{"compound": "Nb₅Mo₇Pt₂Al₂", "space_group": "Pm, #6", "system": "V_Al[0] defect (next to 7 Mo and 5 Nb), 32-atom host supercell", "method": "r2SCAN", "average outward displacement of the defect's nearest neighbors [angstrom]": -0.026, "largest atomic shift in the host crystal [angstrom]": 0.078}
{"compound": "CeNi₂Si₂", "space_group": "I4/mmm, #139", "system": "V_Si[0] defect, 25-atom host supercell", "method": "r2SCAN", "average outward displacement of the defect's nearest neighbors [angstrom]": 0.234, "largest atomic shift in the host crystal [angstrom]": 0.285}
{"compound": "Ti₂TaMo₆", "space_group": "C2/m, #12", "system": "(010) facet, slab thickness = 6.6 Å", "method": "HSE06", "remark": "doubtful: it includes the strain energy of another functional's geometry", "surface formation energy [J m⁻²]": 3.22}
{"compound": "Au7Cu2", "space_group": "P-31m", "method": "r2SCAN", "D(E) averaged from about 0.4 eV below to about 0.4 eV above EF [states/eV per atom]": 0.266}
{"compound": "In₂Ga₃As₃Sb₂", "space_group": "Cm, #8", "system": "(010) facet, slab thickness = 8.5 Å", "method": "r2SCAN", "electron affinity (EA) [eV]": 3.78}
{"compound": "Ag₇Al", "space_group": "P4/mmm, #123", "method": "r²SCAN+rVV10", "remark": "doubtful", "D(E) averaged from about 0.4 eV below to about 0.4 eV above EF [states/eV per atom]": 0.287}
{"compound": "CaAuCuGe₂", "space_group": "I4̄m2, #119", "system": "V_Cu[0] defect, 25-site supercell, all Δμ = 0 relative to the elemental phases", "method": "HSE06", "remark": "doubtful: it includes the strain energy of another functional's geometry", "E_f [eV]": 0.86}
{"compound": "TaIr3Al2", "space_group": "P4/mmm", "system": "In substituting for Al, 1 in 8", "method": "LDA", "D(E) averaged from about 0.4 eV below to about 0.4 eV above EF [states/eV per atom]": 0.314}
{"compound": "Cd₆S₄SeTe", "space_group": "P1, #1", "system": "Al_Cd defect (next to 2 S, 1 Se and 1 Te), sublattice concentration 1/12", "method": "r2SCAN", "unit cell dimension a [angstrom]": 4.263, "unit-cell edge length b [angstrom]": 7.349, "c [angstrom]": 11.25, "doped-site bond distance d_avg, averaged over the 4 nearest neighbours [angstrom]": 2.431, "relative change in volume per atom [%]": -0.547}
{"compound": "La₃RhAl₃Ge₂", "space_group": "P31m, #157", "system": "Ge_Al[0] defect, 27-atom host supercell", "method": "r²SCAN+SOC", "D(E) averaged from about 0.4 eV below to about 0.4 eV above EF [states/eV per atom]": 0.411}
{"compound": "Mg₄CdZnO₆", "space_group": "C2/m, #12", "system": "Zn_Mg[0] defect (site 1 of 2), 24-atom host supercell", "method": "GW (G₀W₀@r²SCAN)", "calculated max. energy gap near EF [eV]": 4.124, "calculated energy separation between the highest filled and lowest empty states [eV]": 4.124}
{"compound": "Cu₃Sn₂Bi", "space_group": "P6₃/mmc, #194", "system": "(101̄0) facet, slab thickness = 3.6 Å", "method": "r2SCAN", "D(E) averaged from about 0.2 eV below to about 0.2 eV above EF [states/eV per atom]": 0.513}
{"compound": "TiFe₆Sn₆", "space_group": "P6/mmm, #191", "method": "r2SCAN", "remark": "not the ground state", "unit cell dimension a [angstrom]": 5.321, "c [angstrom]": 8.929}
{"compound": "AuAl", "space_group": "Pnma, #62", "system": "(100) facet, slab thickness = 9.3 Å", "method": "rVV10", "remark": "doubtful", "D(E) averaged from about 0.2 eV below to about 0.2 eV above EF [states/eV per atom]": 0.470}
{"compound": "Sc₄FeCo₃", "space_group": "I4/mmm, #139", "system": "Ga_Co defect (site 1 of 2), sublattice concentration 1/12", "method": "AM05", "remark": "doubtful: it includes the strain energy of another functional's geometry", "substitutional energy [eV]": -0.38}
{"compound": "K₂CaSn₂S₄", "space_group": "C2/m, #12", "method": "r²SCAN+D3(BJ)", "volume [Å³/atom]": 29.6}
{"compound": "Sn5GeSi6N16", "space_group": "P1", "method": "HSE06", "electron effective mass m* [m_e]": 0.36}
{"compound": "WC-type MoC", "system": "Al_Mo defect, sublattice concentration 1/18", "method": "SOGGA", "substitutional energy [eV]": 2.97}
{"compound": "CaAg₂GaS₄", "space_group": "I4̄2m, #121", "system": "O_S defect, sublattice concentration 1/16", "method": "r2SCAN", "unit cell dimension a [angstrom]": 6.819, "c [angstrom]": 7.045, "doped-site bond distance d_avg, averaged over the 3 nearest neighbours [angstrom]": 2.159, "relative change in volume per atom [%]": -2.079}
{"compound": "Y₅SnSe₄", "space_group": "I4/m, #87", "system": "(100) facet, slab thickness = 13.7 Å", "method": "HSE06", "remark": "doubtful", "D(E) averaged from about 0.2 eV below to about 0.2 eV above EF [states/eV per atom]": 0.374}
{"compound": "tetragonal ZrOS", "space_group": "P4/nmm, #129", "system": "V_O[0] defect, 24-atom host supercell", "method": "r²SCAN+D3(BJ)-ATM", "calculated max. energy gap near EF [eV]": 1.313, "calculated energy separation between the highest filled and lowest empty states [eV]": 1.313}
{"compound": "TaPtAl", "space_group": "F-43m", "method": "MS2", "remark": "doubtful: it includes the strain energy of another functional's geometry", "E_form [eV/atom]": -0.64}
{"compound": "V₂MoRu", "space_group": "P4/mmm, #123", "method": "LDA", "D(E) averaged from about 0.4 eV below to about 0.4 eV above EF [states/eV per atom]": 0.712}
{"compound": "LaAuZnAs₂", "space_group": "P3m1, #156", "method": "PBEsol", "minimum optical phonon frequency ω_min at the Γ point (imaginary modes negative) [cm⁻¹]": 43.50}
{"compound": "Ag₂HgSnSe₂Te₂", "space_group": "Fmm2, #42", "system": "Bi_Hg defect, sublattice concentration 1/4", "method": "r2SCAN", "unit cell dimension a [angstrom]": 9.059, "unit-cell edge length b [angstrom]": 9.036, "c [angstrom]": 12.32, "doped-site bond distance d_avg, averaged over the 4 nearest neighbours [angstrom]": 2.941, "relative change in volume per atom [%]": 1.509}
{"compound": "Ag₆Cu", "space_group": "I4/mmm, #139", "method": "r²SCAN+D3(BJ)", "D(E) averaged from about 0.4 eV below to about 0.4 eV above EF [states/eV per atom]": 0.257}
{"compound": "NbSn₃S₇Se", "space_group": "P3m1, #156", "system": "Bi_Sn defect (site 3 of 3), sublattice concentration 1/9", "method": "TM", "D(E) averaged from about 0.4 eV below to about 0.4 eV above EF [states/eV per atom]": 0.235}
{"compound": "Co₄ZnGa₃", "space_group": "R3̄m, #166", "system": "(101̄0) facet, slab thickness = 3.5 Å", "method": "r2SCAN", "net spin moment [μB per atom]": 0.73}
{"compound": "La₂GaN₃", "space_group": "C2/c, #15", "system": "Zn_Ga defect, sublattice concentration 1/4", "method": "vdW-DF2", "remark": "doubtful: the moment doesn't fit the electron count, so bands are partly filled on this k-mesh", "total magnetization of the cell [μB]": 0.889, "maximum site-projected spin moment [μB]": 0.230}
{"compound": "HfTiIr4Zn2", "space_group": "P4/mmm", "system": "neutral Ti-on-Ir antisite, 32-atom cell", "method": "HSE06", "D(E) averaged from about 0.4 eV below to about 0.4 eV above EF [states/eV per atom]": 0.160}
{"compound": "Pb₂HfNbO₆", "space_group": "Fm3̄m, #225", "method": "LDA", "remark": "doubtful: it includes the strain energy of another functional's geometry", "E_form [eV/atom]": -2.54}
{"compound": "bcc Mo", "system": "Si_Mo defect, sublattice concentration 1/32", "method": "LDA", "D(E) averaged from about 0.4 eV below to about 0.4 eV above EF [states/eV per atom]": 0.656}